Calculated properties

According to r2SCAN, GaTiSc (space group P4/nmm, no. 129) has a real part of the dielectric function at 633 nm of -3.8 and an imaginary part of the dielectric function at 633 nm of 14.

According to r2SCAN, Mo2WTe4Se2 (space group P3m1, no. 156) has a band gap E_g neglecting spin-orbit coupling (r2SCAN) of 0.59 eV.

At the r2SCAN level, PdCoSrAs2 (space group I-4m2, no. 119) shows an elastic shear modulus of 33.4 GPa, a Young's modulus (Y) of 86.0 GPa, a Poisson ratio (ν) of 0.29, a mass density of 6.81 g/cm³, a modulus of hydrostatic compression of 64.2 GPa and a universal anisotropy index (5G_V/G_R + K_V/K_R − 6) of 1.1.

According to r2SCAN+U, spinel Rh2MnO4 has a m_e* of 0.68 m_0.

According to r2SCAN, Zn9Pd2Ba (space group I41/amd, no. 141) has a heat of formation of -0.3 eV per atom.

According to r2SCAN, Al7Ag2La3 (space group R-3m, no. 166) has an imaginary dielectric function ε_2 (interband only) at 3 eV of 15 and an imaginary dielectric function ε_2 (interband only) at 5 eV of 8.0.

At the r2SCAN level, AuPd2Mg8 (space group Immm, no. 71) shows a mean Mg Bader volume of 7.4 Å3, a mean Pd Bader volume of 48.4 Å3 and a mean Au Bader volume of 50.5 Å3.

At the HSE06 level, MgTaF6 (space group C2/m) shows a computed band gap of 2.3 eV.